Calculated properties

## Li₃PrPm₂Te₆ [C2/m]
r²SCAN+rVV10 results
m_e* (DOS): 1.0 m₀
CB effective density of states at 300 K: 2.5e+19 cm^-3
spacing of the two lowest CBs: 0.39 eV
hole effective mass: 0.51 m₀
m_dh*: 0.92 m₀
effective valence band density of states (300 K): 2.2e+19 cm^-3

## TaBrCl₄ [P-1]
r²SCAN+rVV10 results
m_e* (DOS): 9.7 m₀
CB effective density of states at 300 K: 7.6e+20 cm^-3
spacing of the two lowest CBs: 0.06 eV
hole effective mass: 11 m₀
m_dh*: 12 m₀
effective valence band density of states (300 K): 1.1e+21 cm^-3

## K₂Cd(TeO₃)₂ [R-3m]
DFT-r2SCAN results
m_e* (DOS): 7.6 m₀
CB effective density of states at 300 K: 5.2e+20 cm^-3
spacing of the two lowest CBs: 0.50 eV
hole effective mass: 9.3 m₀
m_dh*: 17 m₀
effective valence band density of states (300 K): 1.8e+21 cm^-3

## C₂₀H₂₂N₂O [P1]
r²SCAN+rVV10 results
m_e* (DOS): 8.4 m₀
CB effective density of states at 300 K: 6.2e+20 cm^-3
spacing of the two lowest CBs: 0.03 eV
hole effective mass: 5.7 m₀
m_dh*: 5.1 m₀
effective valence band density of states (300 K): 2.9e+20 cm^-3

## SrAgTeF [P4/nmm]
DFT-r2SCAN results
m_e* (DOS): 0.27 m₀
CB effective density of states at 300 K: 3.5e+18 cm^-3
spacing of the two lowest CBs: 1.18 eV
hole effective mass: 0.69 m₀
m_dh*: 3.7 m₀
effective valence band density of states (300 K): 1.8e+20 cm^-3

## K₂BaPa₂O₇ [I4/mmm]
DFT-r2SCAN results
m_e* (DOS): 12 m₀
CB effective density of states at 300 K: 1.1e+21 cm^-3
spacing of the two lowest CBs: 0.00 eV
hole effective mass: 4.6 m₀
m_dh*: 4.1 m₀
effective valence band density of states (300 K): 2.1e+20 cm^-3

## PdP4F12 [I-43m]
r²SCAN+rVV10 results
m_e* (DOS): 13 m₀
CB effective density of states at 300 K: 1.1e+21 cm^-3
spacing of the two lowest CBs: 0.01 eV
hole effective mass: 4.9 m₀
m_dh*: 15 m₀
effective valence band density of states (300 K): 1.5e+21 cm^-3

## Ag₂HgSnF₈ [P2/m]
DFT-r2SCAN results
m_e* (DOS): 0.56 m₀
CB effective density of states at 300 K: 1.1e+19 cm^-3
spacing of the two lowest CBs: 2.65 eV
hole effective mass: 6.6 m₀
m_dh*: 12 m₀
effective valence band density of states (300 K): 9.9e+20 cm^-3

## C14H13IN2O3 [P-1]
r²SCAN+rVV10 results
m_e* (DOS): 8.6 m₀
CB effective density of states at 300 K: 6.3e+20 cm^-3
spacing of the two lowest CBs: 0.02 eV
hole effective mass: 4.5 m₀
m_dh*: 6.2 m₀
effective valence band density of states (300 K): 3.9e+20 cm^-3

## K3ReF8 [P63mc]
DFT-r2SCAN results
m_e* (DOS): 38 m₀
CB effective density of states at 300 K: 5.8e+21 cm^-3
ΔE to next CB (same spin): 0.00 eV
m_dh*: 35 m₀
effective valence band density of states (300 K): 5.1e+21 cm^-3
energy separation to the next valence band of the same spin: 0.00 eV

## C₈N₄S₃ [P2₁/c]
r²SCAN+rVV10 results
m_e* (DOS): 4.4 m₀
CB effective density of states at 300 K: 2.3e+20 cm^-3
spacing of the two lowest CBs: 0.00 eV
hole effective mass: 3.0 m₀
m_dh*: 2.7 m₀
effective valence band density of states (300 K): 1.1e+20 cm^-3

## CrO3 [Pnma]
r²SCAN+rVV10 results
m_e* (DOS): 1.6 m₀
CB effective density of states at 300 K: 5e+19 cm^-3
spacing of the two lowest CBs: 0.07 eV
hole effective mass: 3.2 m₀
m_dh*: 10 m₀
effective valence band density of states (300 K): 8.2e+20 cm^-3

## C₈H₄₀N₄O₁₆P₄ [P2₁/c]
r²SCAN+rVV10 results
m_e* (DOS): 1.1 m₀
CB effective density of states at 300 K: 2.7e+19 cm^-3
spacing of the two lowest CBs: 0.57 eV
hole effective mass: 13 m₀
m_dh*: 18 m₀
effective valence band density of states (300 K): 1.8e+21 cm^-3

## RbLiRhF₆ [P312]
DFT-r2SCAN results
m_e* (DOS): 7.0 m₀
CB effective density of states at 300 K: 4.6e+20 cm^-3
ΔE to next CB (same spin): 2.57 eV
absolute energy difference between the majority- and minority-spin conduction band edges: 2.38 eV
hole effective mass: 22 m₀
m_dh*: 14 m₀

## PdSe₂Br₆ [P-1]
r²SCAN+rVV10 results
m_e* (DOS): 4.0 m₀
CB effective density of states at 300 K: 2e+20 cm^-3
spacing of the two lowest CBs: 0.41 eV
hole effective mass: 2.0 m₀
m_dh*: 5.8 m₀
effective valence band density of states (300 K): 3.5e+20 cm^-3

## RbTlHg₂F₈ [P2/m]
DFT-r2SCAN results
m_e* (DOS): 0.70 m₀
CB effective density of states at 300 K: 1.5e+19 cm^-3
spacing of the two lowest CBs: 2.27 eV
hole effective mass: 4.9 m₀
m_dh*: 5.4 m₀
effective valence band density of states (300 K): 3.2e+20 cm^-3